Calculated properties

Q: What does PBE give for Al5PAs4 [I-4]?
A: The directionally averaged hole effective mass (harmonic mean) is 0.264 m0.

Q: What does PBEsol give for a (110) surface slab of Al2CoNi (roughly 8 Å in thickness, outermost Al sites occupied by Si) (remark: doubtful)?
A: The near-Fermi-level density of states (DOS, window half-width ≈ 0.2 eV) is 0.625 states/eV per atom and the largest single-site spin moment (m_max) is 0.419 μB.

Q: What does PBE give for a Sn substitutional on Sb (site 1 of 2) in a sheet of Bi2Sb4Se3Te6 (25% Sn substitution)?
A: The electron work function is 4.93 eV.

Task: estimate the r²SCAN result for the (11-20) surface of CGe3 [P-6m2] (9.0 Å thin film) (remark: doubtful).
Answer: electron work function 4.52 eV

Task: estimate the optB88-vdW result for a neutral Ga-on-Al antisite defect (site 1 of 3) in ordered Ga0.25Al0.75N [P3m1] (32-atom cell, chemical potentials of the pure elements) (remark: doubtful: it includes the strain energy of another functional's geometry).
Answer: defect formation enthalpy ΔHf 2.27 eV

Q: What does vdW-DF-C09 give for a free-standing 2D crystal of ordered MoTe1.5S0.5 [Cm] (1L)?
A: The calculated minimum direct energy gap is 1.178 eV.

Task: estimate the PET-MAD-S 1.6 (machine-learned potential) result for N3NbTa2 [P-62c].
Answer: C44 181.0 GPa, Poisson's ratio (Voigt–Reuss–Hill average) 0.241, longitudinal sound velocity vl (polycrystalline) 6.442 km s⁻¹, transverse sound velocity vt of the polycrystalline aggregate 3.762 km s⁻¹ and Debye characteristic temperature from elastic data 550.5 K

Q: What does PBEsol give for a neutral O vacancy (site 2 of 6) in CaZn5O6 [P3m1] (36-atom cell)?
A: The mean radial shift ⟨Δr⟩ of the defect's first neighbours (negative if inward) is -0.184 Å and the greatest distance moved by any host atom is 0.332 Å.

Q: What does r2SCAN+rVV10 give for a free-standing 2D crystal of CdI2-type HfSe2 (number of layers: 2)?
A: The electron affinity χ is 5.06 eV.

Task: estimate the SevenNet-0 (machine-learned potential) result for the (100) surface of ordered Ga0.6Al0.4As0.6Sb0.4 [I-4m2] (4.2 Å thin film).
Answer: surface energy 0.37 J m-2

Q: What does PBE give for a N substitutional on O (4-fold site) in F3O4PPt3 [R3] (25% N substitution)?
A: The lattice constant a is 11.39 Å, the unit-cell parameter c is 4.745 Å, the d_avg (doped site to nearest atom) is 1.794 Å and the relative variation of the volume per atom is -1.879 %.

Task: estimate the PBEsol result for a (101) film of CaCo2As2 (about 11 Å thick (on the ordered crystal's own axes), with Sb for the outermost As).
Answer: average nearest-neighbour interatomic distance 2.419 Å, z_max − z_min of the atomic positions 10.71 Å and dNN between a substituted site and the rest of the film 2.378 Å

Q: What does PBEsol give for TiWC [P3m1]?
A: The formation energy is -0.51 eV atom⁻¹.

Task: estimate the PBEsol result for Ag2CoCu4Rh [P4/nmm].
Answer: formation energy 0.23 eV atom⁻¹

Task: estimate the PBE+D3(BJ) result for an I substitutional on S (next to 3 Pt) in PtS4Sn [P-3m1] (1 out of 16).
Answer: substitutional energy 0.91 eV

Task: estimate the HSE06 result for a sheet of Hf3S4Se2.
Answer: calculated maximum bandgap in the neighbourhood of the Fermi energy 1.549 eV and calculated occupied-unoccupied gap 1.549 eV

Task: estimate the PBEsol result for the (11-20) surface of Ga3AlAs4 [P3m1] (6.0 Å film).
Answer: IP 5.38 eV

Q: What does PBE give for Ba2CuWO6 [I4/m]?
A: The formation energy is -2.26 eV atom⁻¹.

Task: estimate the BLYP result for a neutral Sn vacancy in S8Sn3Ti [R-3m] (24-atom cell, chemical potentials of the pure elements) (remark: doubtful: it includes the strain energy of another functional's geometry).
Answer: defect formation enthalpy ΔHf 1.37 eV

Task: estimate the PBEsol result for Zn substituting for B in BaInBO3F2 [P-62c] (1 in 6).
Answer: net spin magnetisation per cell 1 μB and largest single-site spin moment (m_max) 0.174 μB

Task: estimate the PET-OMat-S (machine-learned potential) result for the (11-20) surface of HfN3TiV [P3m1] (7.7 Å thin film).
Answer: surface energy 2.32 J m-2

Q: What does PET-OMat-S (machine-learned potential) give for the (010) surface of InN3ScY [Imm2] (7.0 Å thin film)?
A: The surface energy is 0.88 J m-2.

Task: estimate the PBE result for the (111) surface of Cu3Au-type Ni3Pt (6.3 Å thin film).
Answer: near-Fermi-level density of states (DOS, window half-width ≈ 0.2 eV) 1.854 states/eV per atom, spin polarization near the Fermi level -74.34 % and largest single-site spin moment (m_max) 0.810 μB

Q: What does PBEsol give for a neutral Al vacancy (site 1 of 2) in AlF3 [Cmcm] (24-atom cell)?
A: The mean radial shift ⟨Δr⟩ of the defect's first neighbours (negative if inward) is -0.048 Å and the greatest distance moved by any host atom is 0.321 Å.

Q: What does PBE give for a P substitutional on O in Al2O3 [R-3] (1 out of 24)?
A: The calculated maximum bandgap in the neighbourhood of the Fermi energy is 2.468 eV and the calculated occupied-unoccupied gap is 0.858 eV.
Experimentally, undoped Al2O3 (phase not stated) has a band gap of 8.7 eV.

Q: What does LDA give for In substituting for Au in Au [Fm-3m] (12.5% In)?
A: The lattice constant a is 4.078 Å, the average of the 12 shortest interatomic distances from the doping site is 2.884 Å and the relative variation of the volume per atom is 2.484 %.

Q: What does HSE06@PBE give for AlIn2N3 [Cmc2_1]?
A: The calculated bandgap energy is 1.85 eV.

Task: estimate the optB86b-vdW result for the (010) surface of ordered WSi1.5Ge0.5 [Amm2] (9.1 Å thin film) (remark: doubtful: it includes the strain energy of another functional's geometry).
Answer: surface energy 2.39 J m-2

Task: estimate the r2SCAN+D3(BJ) result for the (110) surface of body-centered tetragonal OZn (13.7 Å thin film).
Answer: surface energy 1.31 J m-2

Task: estimate the HSE06@PBE result for a sheet of CdHgBr4 [C2/m] (2 layers).
Answer: calculated minimum direct energy gap 3.124 eV

Q: What does rSCAN give for a Cl substitutional on O (site 5 of 6) in Ba3HfO9Ti2 [Pmm2] (1 out of 18) (remark: doubtful: it includes the strain energy of another functional's geometry)?
A: The substitutional energy is 4.32 eV.

Task: estimate the revTPSS result for S3SeTaW [P3m1].
Answer: near-Fermi-level density of states (DOS, window half-width ≈ 0.4 eV) 0.353 states/eV per atom